* the reaction (CH3)3CNH2* → (CH3)3CNH* + H* on Mo(110) precovered with 3.6 PF3 per nm², 1.12 nm² cell: r²SCAN+rVV10//rev-vdW-DF2 (remark: the same calculation in rev-vdW-DF2 missed its lab check on clean surfaces' barriers) reaction barrier measured from the adsorbed reactant 0.83 eV, ΔEa,app (covered − clean), with gas-phase reference states -0.20 eV
* the reaction PH* → H* + P* on Al/Cu-terminated θ-CuAl2(101): RPBE//rev-vdW-DF2 (remark: not checked against measurements) reaction energy for separately adsorbed reactants and products -0.25 eV
* N1 Ta1 (#189), iodine interstitial, most stable site, I takes a site of N and pushes that atom out, I next to 5 Ta and 5 N, host Ta/N displaced off the lattice sites, I taken from I2 gas: r²SCAN (remark: not checked against measurements; the small cell strains the interstitial, raising its energy) energy of solution ΔE_sol (ZPE not included) 12.83 eV, solution energy E_sol including zero-point energy 12.87 eV
* ZrF4 (amorphous), reaction Zr* + 4 F* + 4 CH3OH(g) → Zr vacancy + Zr(OCH3)4(g) + 4 HF(g) at a top Zr atom (originally bonded to 6 F), 1.39 nm² surface cell: ωB97M-V//r²SCAN+rVV10 (remark: r2SCAN+rVV10 missed its lab check on which materials etch; one site of one small amorphous model) overall reaction energy, normalized per atom removed 4.82 eV